Computed values

Crystal & System & Method & Remark & Franck–Condon level for 0 → -1 above the valence band top of 4H-SiC [eV] & Franck-Condon relaxation energy in charge state -1 after the vertical transition from 0 [eV] & Franck–Condon level for -1 → 0 above the valence band top of 4H-SiC [eV] & Franck-Condon relaxation energy in charge state 0 after the vertical transition from -1 [eV] & 1D configuration coordinate offset ΔQ, charge states 0/-1 [amu^½ Å] \\
\hline
interstitial H near the interface of nitrided SiO2 on 4H-SiC(11-20) & 6.8 Å into the 4H-SiC from interface 2, bonded to 1 C at charge +1, bonded to 4 Si at charge -1 & hybrid DFT (HSE06) & one site in one model; a metastable level; this method missed its lab check; includes rebonding & 2.03 & 0.81 & 0.57 & 0.65 & 4.1 \\